{"compound": "At₂Cs₂I₂Pb", "space_group": "I4/mmm", "system": "under 1.5 GPa pressure", "method": "r²SCAN+SOC", "volume per atom [Å^3/atom]": 51.0}
{"compound": "BiO₂", "space_group": "C2/c", "system": "uniaxial [100] strain of -2.4%", "method": "r²SCAN", "remark": "without LO-TO splitting", "highest-frequency Γ mode without LO–TO splitting [cm⁻¹]": 678}
{"compound": "CsCuF₅", "space_group": "Immm", "method": "PBEsol", "remark": "doubtful", "mean NN distance [Å]": 1.994, "Cu-site bond length averaged over the 6 nearest neighbours [Å]": 1.834}
{"compound": "Cl₆Cu₂Sn", "space_group": "R3", "system": "ε_biax = +3% in the (0001) plane", "method": "r²SCAN+D3(BJ)", "calculated min. direct gap [eV]": 0.946}
{"compound": "Mg₄SSe₃", "space_group": "Pm3̄m", "system": "uniaxial [001] strain of -0.5%", "method": "LDA", "strain-induced change in total energy [meV per atom]": 0.213, "uniaxial tensile stress (negative in compression) [GPa]": -0.648}
{"compound": "O₆Sn₂Zr", "space_group": "P3̄1m", "method": "G0W0+BSE", "RI at 589 nm (incl. excitons)": 2.160}
{"compound": "GeIr₂PY", "space_group": "I4mm", "method": "vdW-DF3-opt2", "remark": "doubtful: it includes the strain energy of another functional's geometry", "enthalpy of formation [eV per atom]": -0.83}
{"compound": "AgBi₄Ni", "space_group": "P4/mmm", "method": "MACE-MPA-0 (machine-learned potential)", "modulus of rigidity (Hill average) [GPa]": 10.44, "E_Hill [GPa]": 29.47, "single-crystal elastic constant C11 [GPa]": 69.46, "single-crystal elastic constant C12 [GPa]": 58.73, "single-crystal elastic constant C13 [GPa]": 41.75, "single-crystal elastic constant C33 [GPa]": 76.59}
{"compound": "Au₂Ga₂ScY", "space_group": "P3̄m1", "method": "PET-OMAD-S (machine-learned potential)", "enthalpy of formation [eV per atom]": -0.82}
{"compound": "Mg₃PbSSe₂Te", "space_group": "Cm", "method": "r²SCAN", "theoretical density [g/cm3]": 4.269, "mean NN distance [Å]": 2.595, "unit-cell edge length a [Å]": 8.426, "cell length b [Å]": 8.855, "unit-cell parameter c [Å]": 6.284, "lattice angle β of the conventional cell [degrees]": 97.28}
{"compound": "Al₂Ga₃P₂Sb₃", "space_group": "R3m", "method": "r²SCAN", "remark": "without LO-TO splitting", "highest-frequency Γ mode without LO–TO splitting [cm⁻¹]": 385}
{"compound": "BiInTe₂", "space_group": "R3m", "method": "LDA", "enthalpy of formation [eV per atom]": -0.19}
{"compound": "Cs₂H₄Mg", "space_group": "I4/mmm", "system": "uniaxial [100] strain of +1.6%", "method": "SevenNet-l3i5+D3(BJ) (machine-learned potential)", "wavenumber of the lowest-lying optical phonon at the Brillouin zone centre (negative if imaginary) [cm⁻¹]": -253.5}
{"compound": "2H-S₂Sn", "system": "+3.6% [0001]/[112̄0] shear strain", "method": "SCAN+rVV10", "strain-induced change in total energy [meV per atom]": 0.749, "shear stress τ [GPa]": 0.261}
{"compound": "AgAuLa₄Rh₄", "space_group": "C2/m", "method": "PBEsol", "enthalpy of formation [eV per atom]": -0.60}
{"compound": "AlH₄Na", "space_group": "Cmcm", "method": "PBEsol", "Γ-point frequency of the computational cell's topmost phonon branch [cm⁻¹]": 1804}